{"formula": "RuPt2CuAl2", "sg": "#115", "xc": "r²SCAN", "room-temperature resistivity [uOhm cm]": 36}
{"formula": "Na3AsSe4", "sg": "I-43m", "xc": "PBEsol", "remark": "without LO-TO splitting", "highest Γ-point phonon frequency [1/cm]": 279}